Simulation summary

formula; system; theory; remark; result
In-Ga-Zn oxide (amorphous, 2:1:1 metal atomic ratio); 99 O atoms, defect-free, quenched sample 2; r2SCAN with semicore states; "such values missed their lab check; a learned potential made the glass"; "mean size of the quadrupole coupling C_Q of ¹⁷O (over all) 3.32 MHz; mean size of the quadrupole coupling C_Q of ¹⁷O (over the 42 bonded to 3 metals) 4.53 MHz; mean size of the quadrupole coupling C_Q of ¹⁷O (over the 57 bonded to 4 metals) 2.43 MHz"
a-InGaZnO4 at a low density of 5.53 g/cm³; 96 O atoms, defect-free, quenched sample 2; HSE06 on r2SCAN geometries; "such values missed their lab check; a learned potential made the glass"; "mean size of the quadrupole coupling C_Q of ¹⁷O (over all) 3.88 MHz; mean size of the quadrupole coupling C_Q of ¹⁷O (over the 49 bonded to 3 metals) 4.82 MHz; mean size of the quadrupole coupling C_Q of ¹⁷O (over the 47 bonded to 4 metals) 2.90 MHz"
In2O3 (amorphous); 108 O atoms, defect-free, quenched sample 4; r²SCAN; "such values missed their lab check; a learned potential made the glass"; "mean size of the quadrupole coupling C_Q of ¹⁷O (over all) 2.94 MHz; mean size of the quadrupole coupling C_Q of ¹⁷O (over the 32 bonded to 3 metals) 4.49 MHz; mean size of the quadrupole coupling C_Q of ¹⁷O (over the 75 bonded to 4 metals) 2.28 MHz"
In-Ga-Zn oxide (amorphous, 1:3:2 metal atomic ratio); 96 O atoms, defect-free, quenched sample 1; r²SCAN; "such values missed their lab check; a learned potential made the glass"; "mean size of the quadrupole coupling C_Q of ¹⁷O (over all) 4.25 MHz; mean size of the quadrupole coupling C_Q of ¹⁷O (over the 68 bonded to 3 metals) 4.89 MHz; mean size of the quadrupole coupling C_Q of ¹⁷O (over the 28 bonded to 4 metals) 2.71 MHz"
amorphous In-Ga-Zn oxide (In:Ga:Zn = 4:1:1); 102 O atoms, defect-free, quenched sample 1; r2SCAN with semicore states; "such values missed their lab check; a learned potential made the glass"; "mean size of the quadrupole coupling C_Q of ¹⁷O (over all) 3.28 MHz; mean size of the quadrupole coupling C_Q of ¹⁷O (over the 44 bonded to 3 metals) 4.52 MHz; mean size of the quadrupole coupling C_Q of ¹⁷O (over the 58 bonded to 4 metals) 2.33 MHz"
amorphous In-Ga-O with In:Ga = 1:1; 108 O atoms, defect-free, quenched sample 2; LAK on r2SCAN geometries; "such values missed their lab check; a learned potential made the glass"; "mean size of the quadrupole coupling C_Q of ¹⁷O (over all) 3.77 MHz; mean size of the quadrupole coupling C_Q of ¹⁷O (over the 64 bonded to 3 metals) 4.63 MHz; mean size of the quadrupole coupling C_Q of ¹⁷O (over the 44 bonded to 4 metals) 2.52 MHz"
In-Ga-Zn oxide (amorphous, 1:1:2 metal atomic ratio); 90 O atoms, defect-free, quenched sample 5; r²SCAN; "such values missed their lab check; a learned potential made the glass"; "mean size of the quadrupole coupling C_Q of ¹⁷O (over all) 3.67 MHz; mean size of the quadrupole coupling C_Q of ¹⁷O (over the 42 bonded to 3 metals) 4.86 MHz; mean size of the quadrupole coupling C_Q of ¹⁷O (over the 48 bonded to 4 metals) 2.62 MHz"
In-Ga-Zn oxide (amorphous, 3:1:2 metal atomic ratio); 96 O atoms, defect-free, quenched sample 4; r²SCAN; "such values missed their lab check; a learned potential made the glass"; "mean size of the quadrupole coupling C_Q of ¹⁷O (over all) 3.32 MHz; mean size of the quadrupole coupling C_Q of ¹⁷O (over the 34 bonded to 3 metals) 4.63 MHz; mean size of the quadrupole coupling C_Q of ¹⁷O (over the 61 bonded to 4 metals) 2.62 MHz"
amorphous In-Ga-Zn oxide (In:Ga:Zn = 4:2:3); defect-free; r2SCAN with semicore states; "such values missed their lab check; a learned potential made the glass"; "mean size of the quadrupole coupling C_Q of ¹⁷O (mean over 6 quenched samples) 3.43 MHz; mean size of the quadrupole coupling C_Q of ¹⁷O (lowest of 6 quenched samples) 3.32 MHz; mean size of the quadrupole coupling C_Q of ¹⁷O (highest of 6 quenched samples) 3.61 MHz; scatter (1σ) of the mean size of the quadrupole coupling C_Q of ¹⁷O (over 6 quenched samples) 0.12 MHz; mean size of the quadrupole coupling C_Q of ⁶⁷Zn (mean over 6 quenched samples) 22.3 MHz; mean size of the quadrupole coupling C_Q of ⁶⁷Zn (lowest of 6 quenched samples) 20.0 MHz"
In-Ga-Zn oxide (amorphous, 10:1:1 metal atomic ratio); 105 O atoms, defect-free, quenched sample 4; HSE06 on r2SCAN geometries; "such values missed their lab check; a learned potential made the glass"; "mean size of the quadrupole coupling C_Q of ¹⁷O (over all) 3.32 MHz; mean size of the quadrupole coupling C_Q of ¹⁷O (over the 40 bonded to 3 metals) 4.96 MHz; mean size of the quadrupole coupling C_Q of ¹⁷O (over the 65 bonded to 4 metals) 2.32 MHz"
amorphous In-Ga-Zn oxide (In:Ga:Zn = 1:2:1); 99 O atoms, defect-free, quenched sample 3; HSE06 on r2SCAN geometries; "such values missed their lab check; a learned potential made the glass"; "mean size of the quadrupole coupling C_Q of ¹⁷O (over all) 4.17 MHz; mean size of the quadrupole coupling C_Q of ¹⁷O (over the 61 bonded to 3 metals) 5.07 MHz; mean size of the quadrupole coupling C_Q of ¹⁷O (over the 38 bonded to 4 metals) 2.73 MHz"
amorphous In-Ga-Zn oxide (In:Ga:Zn = 2:2:1); 98 O atoms, defect-free, quenched sample 3; HSE06 on r2SCAN geometries; "such values missed their lab check; a learned potential made the glass"; "mean size of the quadrupole coupling C_Q of ¹⁷O (over all) 4.02 MHz; mean size of the quadrupole coupling C_Q of ¹⁷O (over the 54 bonded to 3 metals) 5.12 MHz; mean size of the quadrupole coupling C_Q of ¹⁷O (over the 41 bonded to 4 metals) 2.67 MHz; mean size of the quadrupole coupling C_Q of ¹⁷O (over the 3 bonded to 5 metals) 2.48 MHz"
Ga2O3 (amorphous); 108 O atoms, defect-free, quenched sample 3; LAK on r2SCAN geometries; "such values missed their lab check; a learned potential made the glass"; "mean size of the quadrupole coupling C_Q of ¹⁷O (over all) 4.75 MHz; mean size of the quadrupole coupling C_Q of ¹⁷O (over the 96 bonded to 3 metals) 4.93 MHz; mean size of the quadrupole coupling C_Q of ¹⁷O (over the 11 bonded to 4 metals) 3.11 MHz"
amorphous Ga-Zn-O with Ga:Zn = 2:1; 96 O atoms, defect-free, quenched sample 2; r²SCAN; "such values missed their lab check; a learned potential made the glass"; "mean size of the quadrupole coupling C_Q of ¹⁷O (over all) 4.76 MHz; mean size of the quadrupole coupling C_Q of ¹⁷O (over the 76 bonded to 3 metals) 5.09 MHz; mean size of the quadrupole coupling C_Q of ¹⁷O (over the 18 bonded to 4 metals) 3.34 MHz"
amorphous In-Zn-O with In:Zn = 1:1; 90 O atoms, defect-free, quenched sample 2; LAK on r2SCAN geometries; "such values missed their lab check; a learned potential made the glass"; "mean size of the quadrupole coupling C_Q of ¹⁷O (over all) 2.51 MHz; mean size of the quadrupole coupling C_Q of ¹⁷O (over the 15 bonded to 3 metals) 4.24 MHz; mean size of the quadrupole coupling C_Q of ¹⁷O (over the 75 bonded to 4 metals) 2.17 MHz"
In-Ga-Zn oxide (amorphous, 2:3:1 metal atomic ratio); 102 O atoms, defect-free, quenched sample 2; r²SCAN; "such values missed their lab check; a learned potential made the glass"; "mean size of the quadrupole coupling C_Q of ¹⁷O (over all) 4.17 MHz; mean size of the quadrupole coupling C_Q of ¹⁷O (over the 64 bonded to 3 metals) 5.03 MHz; mean size of the quadrupole coupling C_Q of ¹⁷O (over the 37 bonded to 4 metals) 2.63 MHz"
In-Ga-Zn oxide (amorphous, 3:1:1 metal atomic ratio); defect-free; r2SCAN with semicore states; "such values missed their lab check; a learned potential made the glass"; "mean size of the quadrupole coupling C_Q of ¹⁷O (mean over 4 quenched samples) 3.27 MHz; mean size of the quadrupole coupling C_Q of ¹⁷O (lowest of 4 quenched samples) 3.06 MHz; mean size of the quadrupole coupling C_Q of ¹⁷O (highest of 4 quenched samples) 3.48 MHz; scatter (1σ) of the mean size of the quadrupole coupling C_Q of ¹⁷O (over 4 quenched samples) 0.18 MHz; mean size of the quadrupole coupling C_Q of ⁶⁷Zn (mean over 4 quenched samples) 22.5 MHz; mean size of the quadrupole coupling C_Q of ⁶⁷Zn (lowest of 4 quenched samples) 19.9 MHz"
In-Ga-Zn oxide (amorphous, 1:1:4 metal atomic ratio); 84 O atoms, defect-free, quenched sample 2; LAK on r2SCAN geometries; "such values missed their lab check; a learned potential made the glass"; "mean size of the quadrupole coupling C_Q of ¹⁷O (over all) 2.82 MHz; mean size of the quadrupole coupling C_Q of ¹⁷O (over the 22 bonded to 3 metals) 4.11 MHz; mean size of the quadrupole coupling C_Q of ¹⁷O (over the 62 bonded to 4 metals) 2.37 MHz"
amorphous In-Ga-O with In:Ga = 3:1; 108 O atoms, defect-free, quenched sample 1; HSE06 on r2SCAN geometries; "such values missed their lab check; a learned potential made the glass"; "mean size of the quadrupole coupling C_Q of ¹⁷O (over all) 3.56 MHz; mean size of the quadrupole coupling C_Q of ¹⁷O (over the 49 bonded to 3 metals) 4.91 MHz; mean size of the quadrupole coupling C_Q of ¹⁷O (over the 59 bonded to 4 metals) 2.45 MHz"
amorphous Ga-Zn-O with Ga:Zn = 5:1; 102 O atoms, defect-free, quenched sample 1; r2SCAN with semicore states; "such values missed their lab check; a learned potential made the glass"; "mean size of the quadrupole coupling C_Q of ¹⁷O (over all) 4.81 MHz; mean size of the quadrupole coupling C_Q of ¹⁷O (over the 80 bonded to 3 metals) 5.35 MHz; mean size of the quadrupole coupling C_Q of ¹⁷O (over the 20 bonded to 4 metals) 2.59 MHz"
amorphous In-Zn-O with In:Zn = 1:2; 84 O atoms, defect-free, quenched sample 1; HSE06 on r2SCAN geometries; "such values missed their lab check; a learned potential made the glass"; "mean size of the quadrupole coupling C_Q of ¹⁷O (over all) 2.63 MHz; mean size of the quadrupole coupling C_Q of ¹⁷O (over the 9 bonded to 3 metals) 4.16 MHz; mean size of the quadrupole coupling C_Q of ¹⁷O (over the 72 bonded to 4 metals) 2.44 MHz; mean size of the quadrupole coupling C_Q of ¹⁷O (over the 3 bonded to 5 metals) 2.64 MHz"
amorphous Ga-Zn oxide (Ga:Zn = 1:5); 78 O atoms, defect-free, quenched sample 1; LAK on r2SCAN geometries; "such values missed their lab check; a learned potential made the glass"; "mean size of the quadrupole coupling C_Q of ¹⁷O (over all) 2.81 MHz; mean size of the quadrupole coupling C_Q of ¹⁷O (over the 24 bonded to 3 metals) 4.18 MHz; mean size of the quadrupole coupling C_Q of ¹⁷O (over the 53 bonded to 4 metals) 2.21 MHz"
In-Ga-Zn oxide (amorphous, 1:4:1 metal atomic ratio); 102 O atoms, defect-free, quenched sample 2; HSE06 on r2SCAN geometries; "such values missed their lab check; a learned potential made the glass"; "mean size of the quadrupole coupling C_Q of ¹⁷O (over all) 4.63 MHz; mean size of the quadrupole coupling C_Q of ¹⁷O (over the 74 bonded to 3 metals) 5.19 MHz; mean size of the quadrupole coupling C_Q of ¹⁷O (over the 27 bonded to 4 metals) 3.05 MHz"
In-Ga-Zn oxide (amorphous, 5:1:6 metal atomic ratio); 90 O atoms, defect-free, quenched sample 4; HSE06 on r2SCAN geometries; "such values missed their lab check; a learned potential made the glass"; "mean size of the quadrupole coupling C_Q of ¹⁷O (over all) 3.21 MHz; mean size of the quadrupole coupling C_Q of ¹⁷O (over the 23 bonded to 3 metals) 4.66 MHz; mean size of the quadrupole coupling C_Q of ¹⁷O (over the 65 bonded to 4 metals) 2.75 MHz"